Computed values

Q: What does DFT-HSE06 give for MnFe2SiGe [Pm] (remark: doubtful: it includes the strain energy of another functional's geometry)?
A: The energy relative to the P2/m order is -1.009 meV/atom.

Task: estimate the GAM result for Y4GeBiSe2 [Cmmm] (remark: doubtful: it includes the strain energy of another functional's geometry).
Answer: energy relative to the P2/m order -28.64 meV/atom

Task: estimate the WC result for TaNbC2 [Pm] (remark: doubtful: it includes the strain energy of another functional's geometry).
Answer: energy relative to the P2/m order 1.033 meV/atom

Q: What does optB88-vdW give for HfZrTiN3 [P2_1/m] (remark: doubtful: it includes the strain energy of another functional's geometry)?
A: The energy relative to the P2/m order is -6.695 meV/atom.

Task: estimate the DFT-HSE06 result for MgPbSn2Te4 [Imma] (62% unlike-species pairs, Imma ordering) (remark: doubtful: it includes the strain energy of another functional's geometry).
Answer: energy relative to the P2/m order 1.636 meV/atom

Q: What does mBEEF give for Au4SnGeSb2 [Imma] (Imma order with 62% unlike pairs) (remark: doubtful: it includes the strain energy of another functional's geometry)?
A: The energy relative to the P2/m order is 0.840 meV/atom.

Q: What does PET-MAD-S 1.6 (machine-learned potential) give for SbTeSe4 [C2/m] (remark: doubtful: it includes the strain energy of another functional's geometry)?
A: The energy relative to the P2/m order is 3.260 meV/atom.

Task: estimate the HSEsol+SOC result for Mg2ZrTaN4 [Imma] (62% unlike-species pairs, Imma ordering) (remark: doubtful: it includes the strain energy of another functional's geometry).
Answer: energy relative to the P2/m order 15.46 meV/atom

Q: What does DFT (LDA) give for Ba2SrCdTe4 [Imma] (46% unlike-species pairs, Imma ordering) (remark: doubtful: it includes the strain energy of another functional's geometry)?
A: The energy relative to the P2/m order is 0.246 meV/atom.

Task: estimate the r2SCAN+SOC result for BaSrCdLaTe4 [Imma] (100% unlike-species pairs, Imma ordering) (remark: doubtful: it includes the strain energy of another functional's geometry).
Answer: energy relative to the P2/m order 14.00 meV/atom

Task: estimate the MACE-MPA-0 (machine-learned potential) result for Ca2AgSbS4 [Imma] (46% unlike-species pairs, Imma ordering).
Answer: energy relative to the P2/m order 0.717 meV/atom

Task: estimate the DFT-HSE06 result for Mg2HfTiN4 [P1] (remark: doubtful: the cells may differ in a second way, such as a distortion that only some of them made, so their differences needn't come from the stated change).
Answer: energy relative to the P2/m order -5.725 meV/atom

Q: What does DFT-PBEsol give for SrMgSn2Se4 [Imma] (Imma order with 62% unlike pairs)?
A: The energy relative to the P2/m order is -25.24 meV/atom.

Q: What does DFT-r2SCAN give for HfTiTe4 [P2/c] (remark: doubtful: it includes the strain energy of another functional's geometry)?
A: The energy relative to the P2/m order is -0.750 meV/atom.

Task: estimate the HSE03+SOC result for ZrPtS4 [P2/c] (remark: doubtful: it includes the strain energy of another functional's geometry).
Answer: energy relative to the P2/m order -19.98 meV/atom

Task: estimate the AM05 result for Nb2V2Pt [Pm] (52% unlike-species pairs, Pm ordering) (remark: doubtful: it includes the strain energy of another functional's geometry).
Answer: energy relative to the P2/m order -16.37 meV/atom

Q: What does DFT-HSE06 give for ZrSnPt2Se8 [Pm] (remark: doubtful: it includes the strain energy of another functional's geometry)?
A: The energy relative to the P2/m order is -26.45 meV/atom.

Q: What does HSE06+D3 give for Ga2SeS [P2_1/m]?
A: The energy relative to the P2/m order is 0.691 meV/atom.

Q: What does vdW-DF-cx give for Sc5Ga3N8 [C222] (remark: doubtful: it includes the strain energy of another functional's geometry)?
A: The energy relative to the P2/m order is 10.11 meV/atom.

Q: What does PET-OMat-S (machine-learned potential) give for Y4AsSb2Se [Cmmm]?
A: The energy relative to the P2/m order is 14.79 meV/atom.

Task: estimate the TM result for LiYI4 [P-1] (remark: doubtful: it includes the strain energy of another functional's geometry).
Answer: energy relative to the P2/m order -5.481 meV/atom

Task: estimate the DFT-r2SCAN result for TiPtO4 [P-421m] (remark: doubtful: it includes the strain energy of another functional's geometry).
Answer: energy relative to the P2/m order 3.043 meV/atom

Q: What does DFT-HSE06 give for Cd2HfZrN4 [Cmmm] (remark: doubtful: it includes the strain energy of another functional's geometry)?
A: The energy relative to the P2/m order is 246.7 meV/atom.

Task: estimate the DFT-HSE06 result for Ba4TeSI2 [Imma] (remark: doubtful: it includes the strain energy of another functional's geometry).
Answer: energy relative to the P2/m order 4.524 meV/atom

Task: estimate the DFT-HSE06 result for Ba4GeTeIBr [Imma] (100% unlike-species pairs, Imma ordering).
Answer: energy relative to the P2/m order 4.598 meV/atom

Q: What does LAK give for Pb4BiSbBr2 [P-1] (remark: doubtful: it includes the strain energy of another functional's geometry)?
A: The energy relative to the P2/m order is 71.96 meV/atom.

Task: estimate the DFT (LDA) result for Ba2SrCaS4 [P-1] (remark: doubtful: it includes the strain energy of another functional's geometry).
Answer: energy relative to the P2/m order 23.19 meV/atom

Q: What does SevenNet-0 (machine-learned potential) give for LaScPd2InGa [Cm]?
A: The energy relative to the P2/m order is -1.159 meV/atom.

Task: estimate the DFT (LDA) result for Y4SiPTeSe [Imma] (50% unlike-species pairs, C2/m ordering) (remark: doubtful: it includes the strain energy of another functional's geometry).
Answer: energy relative to the P2/m order 1.289 meV/atom

Q: What does r2SCAN+rVV10 give for SrCaSnGeSe4 [P-1]?
A: The energy relative to the P2/m order is -21.58 meV/atom.